With r2SCAN meta-GGA, we obtain for the (10-10) surface of TaIrRh [P63/mmc] (7.6 Å film) a surface formation energy of 2.48 J/m^2.
With r²SCAN+rVV10, we obtain for the (010) surface of Mg2CdZnO4 [Cm] (8.3 Å film) (remark: doubtful: it includes the strain energy of another functional's geometry) a surface formation energy of 1.34 J/m^2.
Calculations on the (010) face of orthorhombic Na5InO4 [Pmmn] (t_film = 11.4 Å) with r²SCAN+D4 yield a surface formation energy of 0.85 J/m^2.
Calculations on the (11-20) surface of CaAg2S2 [P-3m1] (8.3 Å film) with DFT-LDA (remark: doubtful: it includes the strain energy of another functional's geometry) yield a surface formation energy of 0.82 J/m^2.
With r2SCAN meta-GGA, we obtain for the (101) face of tetragonal Hf2Sn [I4/mcm] (t_film = 12.9 Å) a surface formation energy of 1.59 J/m^2.
Calculations on the (110) face of tetragonal W4Mo5 [I4/mmm] (t_film = 6.7 Å) with GGA-PBEsol yield a surface formation energy of 3.36 J/m^2.
Calculations on the (001) face of orthorhombic caesium permanganate [Pnma] (t_film = 11.9 Å) with HSE06 hybrid DFT yield a surface formation energy of 0.08 J/m^2.
Calculations on the (100) face of orthorhombic Zn5STe4 [Imm2] (t_film = 6.3 Å) with r2SCAN meta-GGA yield a surface formation energy of 0.34 J/m^2.
With HSE06 hybrid DFT, we obtain for the (001) face of tetragonal Ni2Cu [I41/amd] (t_film = 5.2 Å) (remark: doubtful: it includes the strain energy of another functional's geometry) a surface formation energy of 1.02 J/m^2.
Calculations on the (100) surface of FrCuO2 [Cmcm] (13.7 Å film) with GGA-PBEsol yield a surface formation energy of 0.19 J/m^2.
With GGA-PBEsol, we obtain for the (100) face of tetragonal MgHg4STe4 [I-4m2] (t_film = 6.8 Å) a surface formation energy of 0.23 J/m^2.
With GGA-PBEsol, we obtain for the (11-20) face of rhombohedral KTiS2 [R3m] (t_film = 5.3 Å) a surface formation energy of 0.44 J/m^2.
Calculations on the (110) face of tetragonal Pt3Ag2 [I4/mmm] (t_film = 3.9 Å) with GGA-PBEsol yield a surface formation energy of 1.85 J/m^2.
With HSE06 hybrid DFT, we obtain for the (001) face of monoclinic Ag2CuIn4 [C2/m] (t_film = 10.5 Å) (remark: doubtful: it includes the strain energy of another functional's geometry) a surface formation energy of 0.63 J/m^2.
With HISS, we obtain for the (110) surface of ZrCu2Ga [Fm-3m] (8.7 Å film) (remark: doubtful: it includes the strain energy of another functional's geometry) a surface formation energy of 1.78 J/m^2.
With vdW-DF-C09, we obtain for the (11-20) face of rhombohedral Ca4La [R-3m] (t_film = 3.8 Å) (remark: doubtful: it includes the strain energy of another functional's geometry) a surface formation energy of 0.93 J/m^2.